1. MoW2H3 (Cmcm): r2SCAN average distance from Mo to its 6 nearest neighbors 2.058 Å
2. MoRe2S5Te (Cm, no. 8): r2SCAN+D3(BJ) average distance from Mo to its 6 nearest neighbors 2.453 Å, average distance from Re to its 6 nearest neighbors 2.448 Å
3. Mo4SSe5Te2 (Pm): r2SCAN+rVV10 average distance from Mo to its 6 nearest neighbors 2.563 Å
4. Zn2MoWS8 (P2): r2SCAN+rVV10 average distance from Mo to its 6 nearest neighbors 2.393 Å, average distance from W to its 6 nearest neighbors 2.385 Å